Calculated properties

Crystal	System	Method	²⁷Al CQ [MHz]	EFG asymmetry (Vxx − Vyy)/Vzz	net spin within the atom's Voronoi cell [electrons]	Spin-up minus spin-down p occupation in the atom's PAW sphere [electrons]
alpha-Al2O3	aluminum-site iron (FeAl), charge -2, spin 3/2, about C3 symmetry, nucleus: Al with 6 O at 1.89 to 1.93 Å, 2.77 Å from the atom with the most spin	DFT-HSE06	1.39	0.00	0.002	-0.001